Calculated properties

| compound | symmetry | case | theory | remark | result |
|---|---|---|---|---|---|
| clean hexagonal La₂O₃(0001) | - | surface O atom (bonded to O and 4 La; 2.1 Å below the adsorbate-free surface's top heavy atom) beside reacted SF6 (split into F4S (on La) and 2 × F (on La)), areal coverage of 0.83 per square nanometer | r²SCAN on r²SCAN+rVV10 geometries | other products may be lower; a little less sure, as it converged slowly | Bader charge of O (with the core hole, counting its charge) -0.44 e |
| aqueous-phase hydrolysis of the Si-C linkage by H₃O⁺ in the Si(CH₃)(OH)₂-CH₃ cluster representing a low-κ organosilicate dielectric | - | with 3 extra water molecules treated explicitly, 1 mol L⁻¹ etchant, via a dissociative pathway | PBE0-D3(BJ)/SMD//B3LYP-D4 | this method missed its lab check; probably too high, as the hydronium must stay beside the bond | Gibbs energy barrier at 25 °C (largest rise from the reactants or any minimum reached first) 153.0 kJ/mol; log10 of the Eyring rate per bond in s⁻¹ (25 °C, 1 mol/L of etchant) -14.0 |
| carbon-doped oxide (SiCOH) with one CH3 for every three Si (amorphous Si₃₀C₁₀O₅₅H₃₀ model) | - | reaction Si-O + H2S → Si-SH + H-O of one molecule with one Si-O bond, one representative site, d(Si–O) = 1.6 Å, ∠Si–O–Si = 145°, attacked Si bound to 4 O, leaving O to 2 Si | transition-state theory on r²SCAN+rVV10 | not checked against measurements; the glass is a bond-switching model; no tunnelling or back reaction | log10 of the prefactor in s⁻¹ (including the zero-point term, 900 °C) 11.0 |
| monoclinic hafnium(IV) oxide | P2₁/c, No. 14 | missing O atom complexed with H at an interstitial site, O sublattice position coordinated by 4 Hf atoms, mean separation 2.20 Å, total spin magnetization 0 μB (charge state -1), 1 μB (charge state -2) | r2SCAN meta-GGA | from an extrapolated curve; such values missed their lab check | relaxation energy (charge -2, from the geometry of charge -1) 0.62 eV; Huang Rhys factor (charge -2, from the geometry of charge -1) 16 |
| indium monophosphide | - | Co atom occupying an In lattice site, lowest-energy configuration for each charge state | HSE06 hybrid DFT | - | change in formation energy at a hydrostatic volume change of -1.5% (charge -1, Fermi level at the valence band top) -93 meV; change in formation energy at a hydrostatic volume change of +1.5% (charge -1, Fermi level at the valence band top) 87 meV; change in formation energy at -2% biaxial strain in the (001) plane (charge -1, Fermi level at the valence band top) -194 meV; change in formation energy at +2% biaxial strain in the (001) plane (charge -1, Fermi level at the valence band top) -22 meV; change in formation energy at -1% strain under uniaxial stress along [110] (charge -1, Fermi level at the valence band top) -80 meV; change in formation energy at +1% strain under uniaxial stress along [110] (charge -1, Fermi level at the valence band top) -5 meV |
| Fe on Ga's site with added H near the interface of amorphous SiO2 on amorphous InGaZnO4 | - | 2.6 Å into the amorphous InGaZnO4 from interface 1 | HISS | one site in one model; includes a wider rearrangement of the stack; not checked against measurements | binding energy (positive if bound) relative to a free H atom (charge +2 before and after) 5.63 eV; binding energy (positive if bound) relative to a free H atom (Fermi level at the VBM of amorphous InGaZnO4) 6.27 eV |
| gas-phase ligand exchange SiCl(CH3)3 + SiCl(CH3)3 → SiCl2(CH3)2 + Si(CH3)4 | - | - | PW6B95-D3(BJ) on a saddle from the learned potential OrbMol-v2 | not checked against measurements; DFT didn't confirm this saddle | transition-state electronic energy relative to the separated reactants (singlet path, step 2 of 2) 204.8 kJ/mol |
| cobalt metal | P6₃/mmc, No. 194 | tensile axis ∥ [101̄0], all other σ_ij = 0 | r2SCAN meta-GGA | - | true tensile stress (at 1% tensile strain) 2.04 GPa; true tensile stress (at 2.5% tensile strain) 5.63 GPa; true tensile stress (at 5% tensile strain) 11.1 GPa; true tensile stress (at 7.5% tensile strain) 15.1 GPa; true tensile stress (at 10% tensile strain) 18.0 GPa |
| the reaction CH2N* → HCN* + H* on Ru/Si-terminated CsCl-type RuSi(110) precovered with 14.4 Si per nm² | - | 0.97 nm² cell | RPBE//rev-vdW-DF2 | the surface itself rearranges | reverse activation barrier from the separately adsorbed products 1.18 eV |
| aluminium arsenide | - | Ti atom occupying an Al lattice site complexed with a missing Al atom, minimum-energy geometry along the jump path | HSE06 hybrid DFT | not checked against measurements | lowest principal value of the elastic dipole (positive if it expands the crystal) (charge -2, Fermi level at the valence band top) -4.8 eV; middle principal value of the elastic dipole (positive if it expands the crystal) (charge -2, Fermi level at the valence band top) -3.3 eV; highest principal value of the elastic dipole (positive if it expands the crystal) (charge -2, Fermi level at the valence band top) -2.0 eV |
| the aqueous cleavage of the Hf-O bond of Hf(OH)3-OHf(OH)3 (a cluster model of HfO2) by HF2⁻ with NH4⁺ | - | 3 further explicit waters, etchant at 1 mol/L, its parts already together, a path on which the metal first binds the new group | ωB97M-V/C-PCM//B3LYP-D4 | this method missed its lab check; the metal has fewer neighbors than in many solids, so may react far more easily than its film; the metal may hold too few waters; ωB97M-V's barriers on metals are below measured ones; forms with a further bridge, which can be much lower, were left out | Gibbs energy barrier at 25 °C (largest rise from the reactants or any minimum reached first) 53.6 kJ/mol; log10 of the Eyring rate per bond in s⁻¹ (25 °C, 1 mol/L of preassociated etchant) 3.4 |
| R3m InGaZnO₄ with 11.1% of the Zn atoms replaced by Lu (1.4×10²¹ cm⁻³) | - | non-SOC calculation, crystal with distinct Ga and Zn layers, ordered array of charge-neutral dopants, undoped lattice constants from r2SCAN | HSE06 on r²SCAN geometries | this method missed its lab check | optical effective mass along c (undoped host with as many electrons in rigid bands) 0.534 m_e; optical effective mass perpendicular to c (undoped host with as many electrons in rigid bands) 0.424 m_e |
| nitrogen vacancy (V_N) in the vicinity of the Al₂O₃/Al₀.₂₅Ga₀.₇₅N(0001) interface | - | 6.1 Å into the Al0.25Ga0.75N from interface 2, the N face, (000-1), of Al0.25Ga0.75N against Al2O3, at a site bonded to 4 Ga, Fermi level at the VBM of Al0.25Ga0.75N, against N2 molecules | HISS | one site in one model; not converged with the cell's size; not checked against measurements | formation energy (charge +3) -2.28 eV |
| non-crystalline In–Ga–Zn oxide with [In]:[Ga]:[Zn] = 3:1:1 | - | O atom (bonded to 2 In and 2 Zn; to 3 In and 1 Zn without the defect; 3.79 Å from the defect) at an O vacancy (charge +2; the missing O was bonded to 3 In; nearest metals In at 2.4 Å, In at 2.5 Å, In at 3.0 Å, Zn at 3.1 Å and In at 3.2 Å) | r2SCAN meta-GGA | such values missed their lab check; a learned potential made the glass | quadrupole coupling C_Q of ¹⁷O 1.92 MHz; field-gradient asymmetry η 0.35 |
| an extra Ir atom in phosphosilicate glass with one P to eight Si | - | charge +1, Fermi level at mid-gap, mean over cells' lowest sites | r²SCAN+rVV10 on r²SCAN geometries | not checked against measurements; the glass is a bond-switching model | solution energy (against bulk Ir) 5.22 eV; solution energy (against a free Ir atom) -2.36 eV |
| the reactant complex of the gas-phase reaction CoCp(CO)2 + Si(OCH3)(OSiH3)3 → Co(CH3O)(CO)2 + Si(OSiH3)3(cyclo[CHCHCHCHCH]) | - | singlet; second reactant: a molecular model of a methoxy group; surface modeled: silica | PBE0-D3(BJ)//ωB97X-D3(BJ) | not checked against measurements | enthalpy at 298 K relative to the separated reactants -25.2 kJ/mol |
| gallium mononitride | - | Mg atom occupying a Ga lattice site complexed with F at an interstitial site, charge -1, spin 1/2, about Cs symmetry, nucleus: N with 3 Ga at 1.89 to 1.95 Å, with the most spin | HSE06 hybrid DFT | - | net p spin on the atom (in its PAW sphere) 0.537 electrons |
| silver cluster (n = 4) on a monolayer MoSe₂ support | - | best structure from the search, no reaction with the substrate | HSE06+D3(BJ)//r²SCAN+rVV10 | the same calculation in r2SCAN+rVV10 missed its lab check | binding energy per atom against isolated adatoms (positive if bound) 0.76 eV; binding energy per atom against free atoms (positive if bound) 1.64 eV; energy to split into adsorbed clusters of 2 and 2 atoms 1.11 eV |
| gaseous CH2FBr | - | name: bromofluoromethane | binary-encounter-Bethe (BEB) theory on G0W0 levels//ωB97X-D3(BJ) | not checked against measurements | total electron-impact ionization cross section at 100 eV 7.54 Å²; total electron-impact ionization cross section at 200 eV 6.10 Å²; total electron-impact ionization cross section at 500 eV 3.64 Å²; total electron-impact ionization cross section at 1000 eV 2.23 Å² |
| the gas-phase ion-pair formation e⁻ + SiCl2(OtBu) → SiCl(OtBu)⁺ + Cl⁻ + e⁻ | - | - | CCSD(T)//ωB97X-D3(BJ) | not checked against measurements | thermochemical threshold energy at 0 K 7.92 eV |
| Mo3Si | Pm-3n | Co migration by the vacancy mechanism, on Mo's site, paired with a vacancy of Mo | optB86b-vdW on r²SCAN geometries | the same calculation in r2SCAN missed its lab check; an upper bound | activation energy of diffusion at a fixed vacancy concentration 1.71 eV |
| 4H-carborundum | - | Sc atom occupying a Si lattice site complexed with a Sc atom occupying a Si lattice site, 4H polytype, charge -1, spin 1/2, on the quasi-cubic site of Si and the quasi-cubic site of Si, about C1 symmetry, nucleus: Sc with 4 C at 2.09 to 2.14 Å, part of the defect, 2.09 Å from the atom with the most spin | PBEsol on HSE06 geometries | - | net spin on the atom (in its Voronoi cell) 0.077 electrons |
| (011̄2) InF₃ surface | - | ligand transfer F* + BBr3 → Br* + BFBr2, which hands Br to a top In atom (originally bonded to 6 F), 1.17 nm^2 surface supercell | RPBE//r²SCAN+rVV10 | r2SCAN+rVV10 missed its lab check on barriers; no saddle was found | activation barrier (from the adsorbed state) -0.28 eV |
| Y_i in amorphous Ta₄₀W₃₅Si₂₅ | - | geometry-optimized from the largest cavities, site average | RPBE on r²SCAN geometries | not checked against measurements; a learned potential made the glass | solution energy (against bulk Y) 2.19 eV |